{"formula": "reactant complex of the gas-phase oxidative addition Rh(hfac)(CO) + HI → RhH(hfac)I(CO)", "case": "singlet; hfac: hexafluoroacetylacetonate", "xc": "ωB97X-D3(BJ)", "entropy change from the isolated reactants at 298 K and 1 bar [J/(mol K)]": -142.7, "total Hirshfeld charge of the reactant 1 fragment [e]": -0.25}
{"formula": "Si0.5Ge0.5(100)-(2×1), with one Cl on each dimer atom", "case": "etch step (*Ge)(*Si)GeCl2 + Cl(g) → (*Si)GeCl3 + *Ge• (Cl• breaking the Ge-Ge back bond; once the site has reacted with 1 Cl2), at a site where one Ge atom starts bonded to Cl at 2.18, Cl at 2.27, Si at 2.44, Ge at 2.53 Å, 1.22 nm² cell", "xc": "r2SCAN+rVV10", "remark": "includes the strain of a crowded layer; one random arrangement of the alloy; the saddle may be that of another motion", "zero-point correction to the activation barrier from the adsorbed state [eV]": 0.00}
{"formula": "oxidative addition reaction CoCl2 + HI → CoHCl2I in the gas phase", "xc": "ωB97M-V//ωB97X-D3(BJ)", "remark": "this method missed its lab check on transition metals' reaction enthalpies; spin-contaminated; a species has a lower, rearranged form", "298 K reaction enthalpy [kJ mol⁻¹]": 154.1, "free enthalpy of reaction ΔrG at 100 °C and 1 bar [kJ mol⁻¹]": 195.5, "free enthalpy of reaction ΔrG at 200 °C and 1 bar [kJ mol⁻¹]": 206.5, "free enthalpy of reaction ΔrG at 300 °C and 1 bar [kJ mol⁻¹]": 217.4, "free enthalpy of reaction ΔrG at 400 °C and 1 bar [kJ mol⁻¹]": 228.1}
{"formula": "(0001)-oriented α-Al2O3 with a hydroxylated surface (15.3 bridging OH sites/nm²)", "case": "band of the Hf-O stretch of OH bonded to Hf (mixed with the motion of the slab's own bonds; 3 modes per cell) at the reacting site before the step O-H* + O-Hf(OH)3* → (O)2Hf(OH)2* + H2O (earlier: HfCl4 binds at O-H and loses Cl as HCl, then H2O replaces the grafted group's Cl with OH, releasing HCl (three times)), 1.4 nm² surface cell", "xc": "r2SCAN+rVV10", "remark": "such values missed their lab check in r2SCAN+rVV10; less sure, as it couples to atoms that were held", "lowest harmonic normal-mode frequency within the band [1/cm]": 563, "harmonic vibrational frequency of the band's highest mode [1/cm]": 602, "ω_harm for an E-field along the surface normal [1/cm]": 585, "harmonic IR band position for light polarized parallel to the surface [1/cm]": 597}
{"formula": "oxidative addition reaction RhCl(CO) + HF → RhHClF(CO) in the gas phase", "xc": "ωB97M-V//ωB97X-D3(BJ)", "remark": "this method missed its lab check on activation energies", "ΔH‡(298 K) relative to separated reactants on the triplet surface [kJ mol⁻¹]": 153.2}
{"formula": "clean Pt(111) single-crystal surface", "case": "ordered monolayer of the carboxylic acid C3H6O2 (R-COOH → RCOO* + ½ H2, R = ethyl), packing density 5 molecules/nm², 1 per supercell", "xc": "optB88-vdW on rev-vdW-DF2 geometries", "remark": "not checked against measurements", "SAM formation energy per molecule vs the unfunctionalized surface and gas-phase precursor (negative if exothermic) [eV]": -0.58}
{"formula": "amorphous oxide with a metal composition of In:Ga:Zn = 3:1:1", "case": "O atom (bonded to 3 In; 3.66 Å from the defect) at an O vacancy holding one H (charge -1; as H on metal; the missing O was bonded to 2 In and 2 Zn; nearest metals Zn at 1.9 Å, In at 2.2 Å, In at 2.3 Å, Zn at 2.3 Å and Zn at 3.0 Å)", "xc": "LAK on r2SCAN geometries", "remark": "such values missed their lab check; a learned potential made the glass; it may ionize in a larger cell; metals trap two of the electrons, and in HSE06 such forms are almost never as stable as charge +1", "NQCC C_Q for ¹⁷O [MHz]": 5.27}
{"formula": "As-site-doped InAs (F-43m) with 5.6×10²⁰ Sn atoms per cm³ (3.12% of that sublattice)", "case": "neutral dopants in a periodic supercell, lattice constants fixed at the undoped r2SCAN+rVV10 values, without SOC", "xc": "HSE06 on r2SCAN geometries", "remark": "this method missed its lab check", "optical bandgap increase with EF lowered rigidly in the undoped host bands to give the same hole count [eV]": 0.387, "Drude effective mass for an equal density of holes in the rigid bands of the undoped host [m_0]": 0.450, "ħω_p (unscreened, undoped host in the RBA, equal hole density) [eV]": 1.30}
{"formula": "Rh interstitial in a-AlN", "case": "for q = 0, averaged over cells with only the lowest-energy site of each counted", "xc": "DD-PBE0 on r2SCAN geometries", "remark": "not checked against measurements; a learned potential made the glass", "solution energy relative to a free rhodium atom [eV]": -3.17}
{"formula": "amorphous Si3N4 surface terminated with 4.3 NH2 and 4.3 NH per nm²", "case": "etch step (*N)2(*NH)SiF + HCl(g) → (*N)(*NH)SiClF + *NH (HCl breaking the Si-N back bond (to *N)), at the Si atom initially bonded to one F (1.61 Å) and three N (1.70, 1.78, 1.82 Å), 1.78 Å bond cleaved, 1.16 nm² surface cell", "xc": "rev-vdW-DF2//r2SCAN+rVV10", "remark": "r2SCAN+rVV10 missed its lab check on barriers; a higher saddle may lie on the way; a proton is already shared or passed in the adsorbed state; its edge-sharing tetrahedra may be unusually reactive; one patch of a glass that a learned potential made; one site of one small amorphous model; the saddle covers only part of the step; the surface is metastable, as it has a lower form", "Ea (from the adsorbed state) [eV]": 1.44}
{"formula": "CH3CH(CH2)NC(CH3)NCH(CH3)CH3(ads) → CH3CH(CH2)NC(CH2)NCH(CH3)CH3(ads) + H(ads) on NiSi(010) (Ni/Si termination, b < a < c)", "xc": "harmonic transition-state theory on r2SCAN+rVV10//rev-vdW-DF2", "remark": "the same calculation in rev-vdW-DF2 missed its lab check on barriers; the surface itself rearranges", "lg(k_rev/s⁻¹) at 300 °C, site-normalised, unit coverages": 3.7}
{"formula": "B_Si–H complex near the Si(001)/Si4O5N2 interface", "case": "depth in Si = 1.1 Å, relative to interface 1", "xc": "HSE", "remark": "one site in one model; not checked against measurements", "energy released on binding a free H atom, with the defect in charge state 0 both before and after [eV]": 3.45, "binding energy relative to an isolated H atom with the Fermi level at the Si valence band maximum (positive = bound) [eV]": 2.66, "H detachment energy to a free atom (electron chemical potential at Si midgap, positive if bound) [eV]": 3.22, "H detachment energy to a free atom (electron chemical potential at the Si conduction band bottom, positive if bound) [eV]": 2.77}
{"formula": "4H-silicon carbide", "case": "pair made of a Be-for-Si substitution and a Ga-for-Si substitution (BeSi–GaSi), 4H polytype, charge 0, spin 1/2, on the hexagonal site of Si and the hexagonal site of Si, about C1 symmetry, nucleus: Si with 4 C at 1.85 to 1.91 Å, 1.87 Å from the atom with the most spin", "xc": "HSE", "remark": "not fully relaxed; probably depends on the cell's size; the isotropic part lacks core polarization", "A_iso(²⁹Si) [MHz]": 19.8, "²⁹Si dipolar hyperfine coupling T (A∥ = a_iso + 2T) [MHz]": -1.10}
{"formula": "fluorinated (-111) surface of monoclinic HfO2 with 18.3 F atoms per nm²", "case": "surface Hf atom (bonded to 4 F and 4 O; 2.2 Å below the adsorbate-free surface's top heavy atom) beside reacted AlHMe2 (split into CH3Al (on F) and CH4 (with no bond to the surface)), adsorbed at a surface density of 0.76 × 10¹⁴ per cm²", "xc": "r2SCAN ΔSCF on r2SCAN+rVV10 geometries", "remark": "its lab check passed, but had no case like this; the surface is metastable, as it has a lower form; its calibration, in a metal, may not carry over; other products may be lower; less sure, as electrons probably drifted into a level that the hole pulls down; less sure for a transition metal in a compound", "Hf 4f7/2 BE (vs. E_vac of the adsorbate-free surface, one-point calibration to experiment) [eV]": 24.88}
{"formula": "ScBr3* → ScBr2* + Br* on Al/Sc-terminated Al3Sc(111) with 8.6 preadsorbed CH3 per nm²", "case": "supercell area of 1.16 nm²", "xc": "rev-vdW-DF2", "remark": "this method missed its lab check on clean surfaces' barriers; the barrier may be too high, as the path starts above the reactants' lowest state; the saddle has no imaginary mode on a rigid slab", "energy of the activated complex relative to the reactant in the gas phase [eV]": 0.27}
{"formula": "gas-phase protolysis Pt(MeCp)(CH3)3 + N2H4 → Pt(NH2NH)(MeCp)(CH3)2 + CH4", "xc": "ωB97M-V//ωB97X-D3(BJ)", "remark": "this method missed its lab check on transition metals' reaction enthalpies", "free enthalpy of reaction ΔrG at 100 °C and 1 bar [kJ mol⁻¹]": 14.8, "free enthalpy of reaction ΔrG at 200 °C and 1 bar [kJ mol⁻¹]": 18.0, "free enthalpy of reaction ΔrG at 300 °C and 1 bar [kJ mol⁻¹]": 21.1, "free enthalpy of reaction ΔrG at 400 °C and 1 bar [kJ mol⁻¹]": 24.2}